[optB88-vdW//r2SCAN+rVV10] bare Ru(0001) slab, reaction HfCl4 → HfCl3* + Cl* at a full inhibitor layer of bis(dimethylamino)dimethylsilane (bound by SiMe2(NMe2)2 → SiC6H17N2* + ½ H2; 1.9 per nm²), less one molecule per cell,, 1.57 nm² periodic slab model (remark: not checked against measurements): apparent activation energy relative to the separated reactants = -2.45 eV, activation barrier from the adsorbed state = 0.26 eV, ΔE_TS, inhibited minus uninhibited surface, each at its best site = -0.21 eV, energy of the adsorbed products relative to the separated reactants = -2.54 eV
[rev-vdW-DF2//r2SCAN+rVV10] amorphous Si3N4 with 4.3 NH2 and 4.3 NH per nm², reaction Mo(CO)6 → MoC6O6(NH2)* (in which the surface's Si-N bond parts, with what it took from the surface in brackets) at a full inhibitor layer of 2,2,6,6-tetramethyl-3,5-heptanedione (enol) (bound by Hthd + NH2* → C11H19O2* + NH3; 1.7 per nm²), less one molecule per cell,, 1.16 nm² cell (remark: not checked against measurements; its edge-sharing tetrahedra may be unusually reactive; one patch of a glass that a learned potential made; the reference layer relaxed to a lower form; the slab has a lower form): apparent activation energy relative to the separated reactants = 0.97 eV, activation barrier from the adsorbed state = 1.49 eV, ΔE_TS, inhibited minus uninhibited surface, each at its best site = -0.06 eV, energy of the adsorbed products relative to the separated reactants = -0.36 eV
[r2SCAN+rVV10] bare W(110) slab, reaction Hf(NMe2)4 → Hf(NMe2)3* + NMe2* (Hf(NMe2)4 = tetrakis(dimethylamido)hafnium) at a full inhibitor layer of 1,3-dimethylimidazol-2-ylidene (bound by IMe → C5H7N2* + ½ H2; 3.4 per nm²), 1.48 nm² periodic slab model (remark: not checked against measurements): apparent activation energy relative to the separated reactants = 1.97 eV, activation barrier from the adsorbed state = 2.72 eV, ΔE_TS, inhibited minus uninhibited surface, each at its best site = 5.55 eV, energy of the adsorbed products relative to the separated reactants = 1.66 eV
[rev-vdW-DF2 on r2SCAN+rVV10 geometries] a-SiC:H with 42 at.% H (modeled as Si40C44H60), reaction Si-CH3 + H2 → Si-H + CH4 of one molecule with one Si-CH3 bond, at one 1.88 Å bond picked for a low transition state and for a low product, with the attacked Si bonded to 2 C and 2 Si, and the leaving C to 3 H and 1 Si at angles of 108°, 109° and 114° to the bond (remark: barely checked against measurements; the glass is a bond-switching model; other bonds change too; probably about 0.2 eV too low, to judge by coupled cluster on molecules): energy of the activated complex relative to the free gas and the bare glass = 2.54 eV, barrier height from the molecule's lowest-energy configuration adjacent to the bond = 2.00 eV
[r2SCAN+rVV10] a-Al2O3 slab with 7.2 surface OH per nm², reaction O-H* + MoCl5 → O-MoCl4* + HCl at a full inhibitor layer of methanesulfonic acid (bound by MeSO3H + OH* → CH3SO3* + H2O; 3.6 per nm²), less one molecule per cell,, 1.11 nm² periodic slab model (remark: not checked against measurements; one patch of a glass that a learned potential made; the slab has a lower form): apparent activation energy relative to the separated reactants = -0.23 eV, activation barrier from the adsorbed state = 0.90 eV, ΔE_TS, inhibited minus uninhibited surface, each at its best site = 1.09 eV, ΔE, separated reactants → separated products = -0.55 eV
[ωB97M-V//r2SCAN+rVV10] a-HfO2 slab with 6.7 surface OH per nm², reaction O-H* + Hf(NMe2)4 → O-Hf(NMe2)3* + HNMe2 (Hf(NMe2)4 = tetrakis(dimethylamido)hafnium) at a full inhibitor layer of bis(dimethylamino)dimethylsilane (bound by SiMe2(NMe2)2 + H* → SiC4H12N* + C2H7N; 1.7 per nm²), less one molecule per cell,, 1.19 nm² periodic slab model (remark: not checked against measurements; one patch of a glass that a learned potential made; other bonds change too): apparent activation energy relative to the separated reactants = -1.65 eV, ΔE_TS, inhibited minus uninhibited surface, each at its best site = 0.48 eV, energy of the adsorbed products relative to the separated reactants = -2.16 eV, ΔE, separated reactants → separated products = -2.04 eV
[rev-vdW-DF2//r2SCAN+rVV10] hydroxylated monoclinic ZrO2(-111) with 4.5 bridging OH nm⁻², reaction O-H* + Ru(EtCp)2 → O-Ru(EtCp)* + EtCpH (Ru(EtCp)2 = bis(ethylcyclopentadienyl)ruthenium) at a full inhibitor layer of bis(dimethylamino)dimethylsilane (bound by SiMe2(NMe2)2 + H* → SiC4H12N* + C2H7N; 2.3 per nm²), 1.33 nm² periodic slab model (remark: not checked against measurements; from a constrained structure, not a true saddle; the reference layer relaxed to a lower form): apparent activation energy relative to the separated reactants = 6.39 eV, activation barrier from the adsorbed state = 6.92 eV, ΔE_TS, inhibited minus uninhibited surface, each at its best site = 5.51 eV
[r2SCAN+rVV10] a-SiO2 slab with 4.1 surface OH per nm², reaction O-H* + TiCl4 → O-TiCl3* + HCl at a full inhibitor layer of acetic acid (bound by AcOH + OH* → C2H3O2* + H2O; 3.4 per nm²), 1.45 nm² periodic slab model (remark: not checked against measurements; one patch of a glass that a learned potential made; the slab has a lower form): apparent activation energy relative to the separated reactants = 0.54 eV, activation barrier from the adsorbed state = 1.39 eV, energy of the adsorbed products relative to the separated reactants = -0.05 eV, ΔE, separated reactants → separated products = 0.15 eV